Computed values

Compound & Case & Theory & Remark & Hill bulk modulus [GPa] & Hill shear modulus [GPa] \\
\hline
polar Pca2₁ phase of ZrO2 with 6.25 cat.% Ni and compensating vacancies on 3.12% of O sites & stress-free, one quasi-random Zr30Ni2O62 cell & r²SCAN & not checked against measurements & 192 & 87 \\
polar orthorhombic (Pca21) ZrO2 with La on 3.12% of the cation sites and Ta on 3.12% of the cation sites & stress-free, one quasi-random Zr30LaTaO64 cell & r²SCAN & not checked against measurements & 196 & 102 \\